DFT results

Q: What does PET-OMAD-S (machine-learned potential) give for platinum on the palladium site (next to 8 Zr) in ordered Hf₀.₅Zr₁.₅Pd (P4mm, no. 99) (1 of 8 replaced)?
A: The ΔE_sub is -0.6 eV.

Task: estimate the r2SCAN result for Zn₅CdS₄Se₂ (Pm, no. 6).
Answer: unit cell dimension a 6.808 angstrom, b lattice parameter 3.924 angstrom and c-axis lattice parameter 9.656 angstrom

Q: What does PBEsol give for M-fergusonite NbTbO₄?
A: The ΔE_f is -3.2 eV atom⁻¹.

Task: estimate the r2SCAN+SOC result for the (110) surface of Sc2W2C3 (C2/m) (9.1 Å film).
Answer: workfunction 2.8 eV

Q: What does LDA give for the neutral nickel vacancy in ZnNi₄Sc (F4̄3m, no. 216) (24-atom simulation cell)?
A: The N(E) within ~0.4 eV of E_F is 0.852 states/eV per atom.

Q: What does r2SCAN give for neutral hydrogen at an interstitial site in Al₂CuNiPt₂ (R3m, no. 160) (24-atom simulation cell)?
A: The N(E) within ~0.4 eV of E_F is 0.487 states/eV per atom.

Task: estimate the r2SCAN result for the (100) surface of MgTi2Ga2 (P4/mbm) (10.4 Å film).
Answer: workfunction 3.8 eV

Task: estimate the HISS+SOC result for InScSe₂ (R3m, no. 160).
Answer: calculated minimum direct band gap 2.200 eV

Task: estimate the HSE06 result for a neutral zinc antisite on the cadmium site (site 3 of 6) in ordered Cd₀.₇₅Zn₀.₂₅S₀.₁₂₅Se₀.₈₇₅ (P3m1, no. 156) (48-atom simulation cell).
Answer: mean radial shift ⟨Δr⟩ of the defect's first neighbours (negative if inward) -0.150 angstrom and maximum displacement of a host atom from its unrelaxed position 0.181 angstrom

Q: What does HSE06 give for the (11-20) surface of LuScO3 (P63/mmc) (7.0 Å film)?
A: The E_vac − E_CBM is 1.5 eV.

Q: What does AM05 give for PtPdGe₂S₈ (C2/m, no. 12) (remark: doubtful: it includes the strain energy of another functional's geometry)?
A: The energy relative to the composition-weighted average of PdGeS₄ and PtGeS₄ in their P2/m forms is 0.023 meV atom⁻¹.

Task: estimate the r2SCAN result for Y₂CaSe₄ (Imma, no. 74).
Answer: electron effective mass m* 0.41 m_0

Q: What does r2SCAN give for the neutral indium vacancy (site 1 of 4) in Al₃In₄Sb₇ (Cm, no. 8) (42-atom supercell, referenced to the pure elements)?
A: The defect formation energy is 2.6 eV.

Q: What does HSE06 give for Ta3S4 (P63/m) (remark: doubtful: it includes the strain energy of another functional's geometry)?
A: The ΔE_f is -1.1 eV atom⁻¹.

Task: estimate the r2SCAN+rVV10+SOC result for W substituting for Bi in BaBi2O6 (Fddd) (1 in 8) (remark: doubtful: it includes the strain energy of another functional's geometry).
Answer: ΔE_sub -5.8 eV

Q: What does rev-vdW-DF2 give for Pd3Sn (I4/mmm)?
A: The N(E) within ~0.2 eV of E_F is 0.350 states/eV per atom and the average band velocity magnitude at E_F is 7.877 10⁵ m/s.

Q: What does vdW-DF2 give for the (110) surface of Fe5Al4Si (P4/mmm) (8.0 Å film) (remark: doubtful: it includes the strain energy of another functional's geometry)?
A: The γ_surf is 1.6 J/m^2.

Q: What does HSEsol give for arsenic on the vanadium site in VMgO₃ (Cmcm, no. 63) (1 of 6 replaced) (remark: doubtful)?
A: The calculated widest DOS gap near the Fermi level E_F is 1.766 eV.

Q: What does SOGGA11 give for V₂Mg₃O₈ (R3̄m, no. 166)?
A: The average volume per atom is 12 A^3/atom.

Task: estimate the WC result for the neutral lanthanum vacancy (site 4 of 4) in Y₂La₉Ca (P4/mmm, no. 123) (24-atom simulation cell).
Answer: N(E) within ~0.4 eV of E_F 1.586 states/eV per atom

Task: estimate the LDA result for a (112̄0)-oriented film of AlZnPS (approximately 13 Å thick, indexed in the ordered unit cell, with As on the outermost P sites).
Answer: ionization potential (IP) 5.8 eV

Task: estimate the PBEsol result for a (110)-oriented film of GaCuLaCa (thickness of about 10 Å, with substitution of the outermost Ca by Ba).
Answer: N(E) within ~0.2 eV of E_F 0.681 states/eV per atom

Task: estimate the PBEsol result for Zn₂Rh₅Ti (I4/mmm, no. 139).
Answer: N(E) within ~0.4 eV of E_F 0.652 states/eV per atom

Q: What does PBEsol give for a V₂NbC(010) slab (Cmcm, no. 63) (13.2 Å thick film)?
A: The N(E) within ~0.2 eV of E_F is 0.777 states/eV per atom.

Task: estimate the r2SCAN result for a Sn₂InY₂(100) slab (P4/mbm, no. 127) (15.4 Å thick film).
Answer: workfunction 3.4 eV

Task: estimate the r2SCAN result for an Ir₃Si(101) slab (I4/mcm, no. 140) (8.7 Å thick film).
Answer: N(E) within ~0.2 eV of E_F 0.713 states/eV per atom

Q: What does PBEsol give for In₃PtPd₂U₃ (P6̄, no. 174)?
A: The average volume per atom is 21 A^3/atom.

Task: estimate the PBEsol result for the (101) surface of SrNi2Ge2 (I4/mmm) (11.5 Å film).
Answer: γ_surf 1.2 J/m^2

Task: estimate the HISS+SOC result for InBi₂S₄I (C2/m, no. 12).
Answer: calculated minimum direct band gap 1.715 eV

Q: What does HSE06 give for arsenic on the carbon site in Y₂CSe (P6₃/mmc, no. 194) (1 of 8 replaced)?
A: The calculated widest DOS gap near the Fermi level E_F is 0.359 eV and the calculated gap between the highest occupied and lowest unoccupied levels is 0.000 eV.

Task: estimate the PBEsol result for yttrium on the lanthanum site in Pd₇La (Fm3̄m, no. 225) (1 of 4 replaced).
Answer: ΔE_sub -0.3 eV

Q: What does HSEsol give for In₂RhLa (Cmcm, no. 63)?
A: The N(E) within ~0.4 eV of E_F is 0.357 states/eV per atom.